tetragonal MnNi₁₂Sn₃ (space group P4/mmm, #123) / DFT-r2SCAN / d(log moment)/d(log volume): 0.96 / hydrostatic bulk modulus: 184 GPa
rhombohedral Sr₃LaMn₂Ti₂O₁₂ (space group R3̄m, #166) / r²SCAN+U / d(log moment)/d(log volume): 0.41 / hydrostatic bulk modulus: 183 GPa
tetragonal Ni₈As (space group I4/mmm, #139) / DFT-r2SCAN / d(log moment)/d(log volume): 1.47 / hydrostatic bulk modulus: 207 GPa
hexagonal Sr₆ZnBi₂ (space group P6̄2m, #189) / r²SCAN+rVV10 / d(log moment)/d(log volume): 0.30 / hydrostatic bulk modulus: 26.3 GPa
orthorhombic Cr₂FeIrN (space group Pmm2, #25) / DFT-r2SCAN / d(log moment)/d(log volume): 1.27 / hydrostatic bulk modulus: 190 GPa
Ba3Mg2 (space group P4/mmm) / DFT-r2SCAN / d(log moment)/d(log volume): 0.99 / hydrostatic bulk modulus: 13.3 GPa
L10 MnPt / DFT-r2SCAN / d(log moment)/d(log volume): 0.46 / hydrostatic bulk modulus: 180 GPa
trigonal Ti₁₀CuSn₆ (space group P3̄1m, #162) / DFT-r2SCAN / d(log moment)/d(log volume): 3.87 / hydrostatic bulk modulus: 111 GPa
monoclinic Zr₃CoSi₃ (space group C2/m, #12) / DFT-r2SCAN / d(log moment)/d(log volume): 2.44 / hydrostatic bulk modulus: 156 GPa
cubic YbPtSb (space group F4̄3m, #216) / DFT-r2SCAN / d(log moment)/d(log volume): -0.77 / hydrostatic bulk modulus: 96.6 GPa
orthorhombic Ti₂Cr₄Si₅ (space group Ibam, #72) / DFT-r2SCAN / d(log moment)/d(log volume): 6.95 / hydrostatic bulk modulus: 160 GPa
NiIrPt2 (space group R3m) / DFT-r2SCAN / d(log moment)/d(log volume): 3.01 / hydrostatic bulk modulus: 262 GPa